Compound, Symmetry, Method, m_e* [m₀]
monoclinic LaSeS, Cm, r2SCAN, 0.60